Within PW91, Al8C3Sn3 [C2/m] (remark: doubtful: it includes the strain energy of another functional's geometry) is found to have a formation enthalpy of 0.21 eV/atom.
KScRu2O6 [P4/mmm] was studied in DFT (PBE) (remark: doubtful: it includes the strain energy of another functional's geometry), where its formation enthalpy equals -1.44 eV/atom.
Ag$_2$PdH$_4$ [I4/mmm] was studied in DFT-LDA (remark: doubtful: it includes the strain energy of another functional's geometry), where its formation enthalpy equals 0.06 eV/atom.
In$_2$SnO$_5$ [Pnma] was studied in DFT (PBE) (remark: doubtful: it includes the strain energy of another functional's geometry), where its formation enthalpy equals -1.44 eV/atom.
Zn$_6$MnO$_8$ [Fm$\bar{3}$m] was studied in DFT (PBE), where its formation enthalpy equals -1.39 eV/atom.
Within PET-OMAD-S (machine-learned potential), CdZnS$_2$ [R$\bar{3}$m] is found to have a formation enthalpy of -0.54 eV/atom.
Within r2SCAN+D3(BJ), AlB4N3Sb2 [Cm] is found to have a formation enthalpy of 0.02 eV/atom.
Within SCAN, W4S5Se3 [Pm] (Pm order with 45% unlike pairs) (remark: doubtful: it includes the strain energy of another functional's geometry) is found to have a formation enthalpy of -0.72 eV/atom.
Within DFT-LDA, SnGeSi [C2/m] (remark: doubtful: it includes the strain energy of another functional's geometry) is found to have a formation enthalpy of 0.07 eV/atom.
Hf$_2$Pt$_3$S$_2$Se$_8$ [P$\bar{3}$m1] was studied in PBE+D3(BJ), where its formation enthalpy equals -0.82 eV/atom.
AgNbP$_2$ [R$\bar{3}$m] was studied in PET-OMat-S (machine-learned potential), where its formation enthalpy equals -0.18 eV/atom.
Fe$_3$SnC [Pm$\bar{3}$m] was studied in PET-OMat-S (machine-learned potential), where its formation enthalpy equals 0.01 eV/atom.
Ta$_3$GeO$_8$ [I$\bar{4}$2m] was studied in DFT (PBE) (remark: doubtful: it includes the strain energy of another functional's geometry), where its formation enthalpy equals -2.28 eV/atom.
Al$_2$PSb [P3m1] was studied in PET-MAD-S 1.6 (machine-learned potential), where its formation enthalpy equals -0.39 eV/atom.
V$_2$WGe$_6$ [C222] was studied in DFT (r2SCAN) (remark: doubtful: it includes the strain energy of another functional's geometry), where its formation enthalpy equals -0.04 eV/atom.
Within PBE+D3(BJ), AlB2Sb3 [P-6m2] is found to have a formation enthalpy of 0.57 eV/atom.
Within DFT (r2SCAN), ZrTi$_3$TaN$_5$ [I4mm] (remark: doubtful: it includes the strain energy of another functional's geometry) is found to have a formation enthalpy of -1.72 eV/atom.
Within DFT (PBE), HfZr$_3$V$_2$N$_6$ [P$\bar{3}$m1] (remark: doubtful) is found to have a formation enthalpy of -1.16 eV/atom.
InAlSe$_3$ [R3c] was studied in MACE-MPA-0 (machine-learned potential), where its formation enthalpy equals -0.59 eV/atom.
In$_3$PAsSb [Imm2] was studied in DFT (r2SCAN), where its formation enthalpy equals -0.30 eV/atom.
Within DFT (PBEsol), Sn$_6$C$_5$ [C2/m] is found to have a formation enthalpy of 1.13 eV/atom.
BiTaTe$_4$ [P$\bar{6}$m2] was studied in PET-OMat-S (machine-learned potential) (remark: doubtful: it includes the strain energy of another functional's geometry), where its formation enthalpy equals -0.07 eV/atom.
Within TPSS, Al$_4$B$_4$N$_7$As [Pm] (remark: doubtful: it includes the strain energy of another functional's geometry) is found to have a formation enthalpy of -0.74 eV/atom.
SnCuS$_2$ [P4mm] was studied in MS2 (remark: doubtful: it includes the strain energy of another functional's geometry), where its formation enthalpy equals -0.14 eV/atom.